r2SCAN+rVV10 run on initially bare Ag(111), after adsorbing 10.4 Br per nm², 0.86 nm² cell (remark: a rebuilt layer, which a real surface needn't reach; from a provisional projection) finished: mean ICOHP before the modification step for the back bonds to silver that remain intact, at a lifted surface silver atom bonded to 4 of the added bromine atoms = -0.66 eV, avg. ICOHP, intact back bonds to Ag (modified surface, lifted surface Ag bonded to 4 added Br) = -0.25 eV